Computed values

According to PBEsol + Landauer transport, substitutional Cl on the Mo site at the (112)[1-10] symmetric tilt grain boundary of C11b MoSi2 (solute coverage 1.22 atoms/nm²) (remark: the same calculation in r2SCAN missed its lab check on pure metals' clean boundaries; may not be converged; sensitive to the cell, as the crystal has few channels) has a change in specific resistance relative to the clean grain boundary of 4.8 fΩ m², a resistance-area product of 18.5 fΩ m², an average electron reflection coefficient of 72.8 % and a Landauer conductance divided by cross-sectional area of 0.03928 ×10¹⁵ S/m².
According to r²SCAN + transition-state theory, H interstitial in an amorphous In-Zn mixed oxide (In:Zn = 2:1 by moles of metal) (realization no. 8 of the 168-atom cell) (remark: a learned potential made the glass; not checked against measurements) has a hydrogen/deuterium diffusion coefficient ratio, DH/DD, at 100 °C of 1.5, a hydrogen/deuterium diffusion coefficient ratio, DH/DD, at 200 °C of 1.4, a hydrogen/deuterium diffusion coefficient ratio, DH/DD, at 300 °C of 1.3 and a hydrogen/deuterium diffusion coefficient ratio, DH/DD, at 400 °C of 1.3.
At the rev-vdW-DF2 level, O2* on Rh(111) at an acac precoverage of 1.9 nm⁻² (1.57 nm² cell, acac: acetylacetonate) shows a total net Bader charge summed over the adsorbate atoms of -0.79 e, a Δφ on adsorption of 0.12 eV and a top harmonic vibrational frequency of the adsorbed species of 672 cm⁻¹.
At the ωB97M-V//ωB97X-D3(BJ) level, the Br⁻ + CHFI dissociation channel of the weakly bound gas-phase adduct CHFBrI⁻ (remark: not checked against measurements) shows a dissociation energy D_0 of 0.78 eV.
According to PBEsol ΔSCF on r²SCAN geometries, interstitial Ca in c-silicon (charge +2, atom: Si with 4 Si at 2.31 to 2.50 Å and 1 Ca at 2.58 Å, 2.6 Å from the defect) (remark: such values missed their lab check; one k-point can split like atoms by about 0.3 eV; the frozen core may make Si's shifts 10 to 20% too large) has a Si 2p core-electron binding energy shift (ΔCEBE) relative to the pristine lattice of 0.92 eV.
At the r²SCAN+rVV10 on rescaled r²SCAN geometries level, H bound to the Ru vacancy in RuO2 (ruthenium oxide) (space group P42/mnm, tetragonal) (hydrogen absorbed from gaseous H2 at a site bordered by 1 O, counting the cost of creating the vacancy by moving one Ru to its elemental phase) (remark: not checked against measurements; run without spin, though r2SCAN would give the crystal moments) shows a dissolution energy neglecting zero-point vibrations of 2.32 eV.
According to r²SCAN ΔSCF on r²SCAN+rVV10 geometries, a B atom (bonded to 3 C, and to O of the surface) of intact adsorbed BMe3 on Ru(0001) with a quarter monolayer of atomic oxygen adsorbed at hcp hollows in a (2×2) arrangement (at a coverage of 0.99/nm²) (remark: its lab check passed, but had no case like this) has a B 1s BE (vs. EF, one-point calibration to experiment) of 188.14 eV.
According to PBE0-D3(BJ)//ωB97X-D3(BJ), the gas-phase dissociative electron attachment e⁻ + BCl3(SMe2) → BCl3⁻ + Me2S (remark: not checked against measurements) has a thermochemical onset at 0 K of 0.16 eV.
According to r²SCAN+rVV10, the reaction O-H* + (O)2TiCl2* → (O)3TiCl* + HCl (later ligand exchange; following O-H* + TiCl4 → O-TiCl3* + HCl and then O-H* + O-TiCl3* → (O)2TiCl2* + HCl; the grafted Ti is bonded to two O of the surface) on anatase TiO2(001) ALD starting surface with 4.7 terminal hydroxyls (OH) per nm² (1.28 nm² surface cell) (remark: this method missed its lab check on barriers; may be largely strain) has a ΔE‡ of 1.04 eV and an Ea,rev (from an intermediate) of 0.52 eV.
According to PBEsol on HSE06 geometries, Mn incorporated on the Hf sublattice in monoclinic hafnium dioxide (charge +2, spin 5/2, about C1 symmetry, nucleus: O with 3 Hf at 2.05 to 2.12 Å, 5.23 Å from the atom with the most spin) has a ¹⁷O hyperfine coupling (Axx + Ayy + Azz)/3 of -1.82 MHz, a uniaxial hyperfine constant b of the oxygen-17 nucleus (A∥ = a + 2b) of -3.53 MHz, a ¹⁷O quadrupolar coupling constant CQ of -1.09 MHz and a site spin magnetisation (Voronoi-cell integration) of 0.116 electrons.
At the ωB97M-V/SMD//B3LYP-D4 with no outer waters level, [Au(NH3)3(H2O)]³⁺ in aqueous solution (SP-4 geometry, singlet spin state) shows a partial charge on Au from IAO population analysis of 1.45 e, a mean q_IAO per NH₃ ligand of 0.43 e, an OH2 ligand group charge from intrinsic atomic orbital analysis of 0.27 e and an IAO partial charge of the most positively charged hydrogen atom of 0.473 e.
According to transition-state theory on rev-vdW-DF2//r²SCAN+rVV10, the reaction F* + SiMe3(NMe2) → NMe2* + SiMe3F (SiMe3(NMe2) = (dimethylamino)trimethylsilane) on fluorine-functionalized amorphous SiO2 at a coverage of 4.1 F/nm² (A = 1.45 nm², P = 10 Pa) (remark: this method missed its lab check on sticking probabilities; one patch of a glass that a learned potential made; the slab has a lower form; with estimated vibrations) has a decadic logarithm of the rate coefficient in s⁻¹ for reaction out of the adsorbed state at 250 °C of -0.7.
According to r²SCAN+rVV10, the reaction In(acac)2* + F* + Sn(acac)2(g) → In(acac)3* + SnF(acac)(g) at a top In atom (originally bonded to 3 O and 3 F) on fluorinated (111) surface of cubic bixbyite In2O3, 3.4 F atoms/nm² (1.78 nm² surface cell) (remark: not checked against measurements; a state may be metastable) has a ligand uptake energy (negative = exothermic) of 0.36 eV.
At the r²SCAN ΔSCF on HSE06 geometries level, an O atom (bonded to 3 Si at 1.75 to 1.92 Å; 2.6 Å from the defect's centre; 1.6 Å into the Si from the interface) at interstitial H (charge +1; 0.4 Å into the amorphous SiO2 from the interface) in a stack of SiO2 on Si(001) under 1.5% biaxial tension (remark: atoms' shifts narrowly missed their lab check; one small model of the interface; includes a wider rearrangement of the stack; includes this model's interface dipole) shows a ΔEB(O 1s) referenced to the average line position inside the a-SiO2 layer without the defect of 0.38 eV.
According to rev-vdW-DF2, Br on Te's site in free-standing monolayer 2H-MoTe2 (remark: a carrier spreads over the cell; not checked against measurements) has a q = 0 formation energy w.r.t. solid Br and solid Te of 0.73 eV.
At the rev-vdW-DF2 level, F adsorbed on Cu(111) (fluorine in the energetically favored site, area density 2.0 nm⁻²) shows a Δz of F from the topmost clean-surface atoms (positive outward) of 1.46 angstrom, a shortest F–Cu distance of 2.09 angstrom and a Bader charge on F of -0.69 e.
According to PBEsol on r²SCAN+rVV10 geometries, a freestanding (010)-oriented Hf0.5Zr0.5O2 thin film 6 cation layers thick, cut from the ferroelectric orthorhombic Pca2_1 phase (polar c axis, alternating Hf and Zr planes, under +3% biaxial strain, clean surfaces) (remark: not checked against measurements) has a specific surface energy (mean of both faces, relative to the equally strained crystal) of 1.64 J m-2, an E_rel (ref. bulk m-phase, P21/c, at zero strain) of 609.9 meV per cation, a relative energy of the identically strained bulk counterpart (unstrained monoclinic P21/c bulk taken as zero) of 127.9 meV per cation and an absolute vacuum-level difference between the two surfaces of 0.00 eV.
At the r²SCAN level, polar orthorhombic (Pca21) ZrO2 with Ce on 6.25% of the cation sites ((111) film at -1% biaxial strain, one quasi-random Zr30Ce2O64 cell, uniform polarization reversal with the polar and spacer layers swapping roles) (remark: the same calculation in r2SCAN+rVV10 missed its lab check; real films switch at far lower fields) shows a theoretical intrinsic coercivity from the steepest slope of the polarization-reversal path, forward of 7.6 MV/cm and an intrinsic coercive field from the maximum slope of the switching path, backward of 7.6 MV/cm.
At the ωB97M-V//ωB97X-D3(BJ) level, the reaction ZrF(OH)2⁺(g) → ZrF(OH)⁺(g) + OH(g) (remark: not checked against measurements) shows a dissociation energy D_0 of 5.54 eV.
According to HSE, Au incorporated on the Si sublattice in β-silicon nitride (space group P63/m, hexagonal) (total spin moment of 1 μB in the -2 charge state and 0 μB in the -3 charge state) (remark: such values missed their lab check) has a Franck–Condon relaxation energy in charge state -2 after a vertical transition from charge state -3 of 0.98 eV, a Huang-Rhys parameter for charge state -2, from the relaxed geometry of charge state -3 of 56, an energy of the effective phonon mode at charge -2, 1D configuration coordinate for the -2/-3 transition of 14 meV, a Franck–Condon relaxation energy in charge state -3 after a vertical transition from charge state -2 of 0.88 eV, a Huang-Rhys parameter for charge state -3, from the relaxed geometry of charge state -2 of 46 and an energy of the effective phonon mode at charge -3, 1D configuration coordinate for the -2/-3 transition of 15 meV.
At the LAK on r²SCAN geometries level, an O atom (bonded to 3 Ga; 2.95 Å from the defect) at an O vacancy (charge +2; the missing O was bonded to 2 Ga and 1 Zn; nearest metals Zn at 2.1 Å, Ga at 2.7 Å, Ga at 2.9 Å, Ga at 3.3 Å and Ga at 3.3 Å) in amorphous multicomponent oxide with In, Ga and Zn cations in a mole ratio of 1:2:1 (remark: such values missed their lab check; a learned potential made the glass; includes a lasting rearrangement of the glass) shows an electric quadrupole coupling constant C_Q of the O-17 nucleus of 5.44 MHz.
At the transition-state theory on ωB97M(2)//PBE0-D3(BJ) level, the gas-phase reaction Hf(NHtBu)(OMe)3 → Hf(NH2)(OMe)3 + Me2C=CH2 (remark: not checked against measurements) shows a base-10 logarithm of the high-pressure limiting rate constant (in s⁻¹) at 200 °C of -19.1, a base-10 logarithm of the high-pressure limiting rate constant (in s⁻¹) at 300 °C of -13.4 and a base-10 logarithm of the high-pressure limiting rate constant (in s⁻¹) at 400 °C of -9.4.
According to ωB97X-D3(BJ), gaseous GaMe2(OSiMe3)⁺ (doublet, cation of: dimethyl(trimethylsiloxo)gallium) has a Hirshfeld charge on Ga of 0.65 e, a Hirshfeld fragment charge per coordinated methyl group of -0.08 e, a Hirshfeld charge on the trimethylsiloxo ligand of 0.50 e, an integrated spin density on the Ga atom (Hirshfeld partitioning) of 0.00, a Hirshfeld spin population of each methyl group bound to the central atom of 0 and a Hirshfeld spin population on the trimethylsiloxo ligand of 0.99.
According to HISS, interstitial O in amorphous In-Ga-Zn oxide (In:Ga:Zn = 5:1:6) (at a site where it rests at charge 0 as a peroxide ion, with O bonded to Zn at 2.05 Å, Zn at 2.16 Å, In at 2.22 Å, and O bonded to Zn at 1.94 Å, Zn at 2.24 Å, In at 2.32 Å, Zn at 2.46 Å, Fermi level at the conduction band minimum, against ½O2) (remark: a learned potential made the glass; not checked against measurements, and a related check on crystals missed; one site in one model) has an E^f (q = 0) of 0.81 eV and an E^f (q = -2) of -1.38 eV.